First-principles data

Crystal, Case, Method, Remark, Gibbs energy change ΔG for forming the prereaction complex from the separated reactants at 25 °C [kJ/mol], "Gibbs energy of the first transition state relative to the separated reactants (P-O forms and O-O breaks, 25 °C) [kJ/mol]", "Gibbs energy of the first intermediate relative to the separated reactants (with the bond whole after the oxidant has split, 25 °C) [kJ/mol]", Free energy of the second transition state (formation of the Si–O bond) relative to the isolated reactants at 25 °C [kJ/mol], "Gibbs energy of the second intermediate relative to the separated reactants (adduct after the oxidant has split, 25 °C) [kJ/mol]", "Gibbs energy of the third intermediate relative to the separated reactants (with the bond whole after the oxidant has split, 25 °C) [kJ/mol]"
aqueous oxidation of the Si-P bond of SiH2(OH)-PH2 (a cluster model of phosphorus-doped silicon) by peracetic acid, "with 3 extra water molecules treated explicitly, 1 mol L⁻¹ etchant, oxidation via a multistep mechanism", r²SCAN-D4/SMD//B3LYP-D4, this method missed its lab check, 15.3, 46.4, -287.7, -267.0, -324.2, -307.0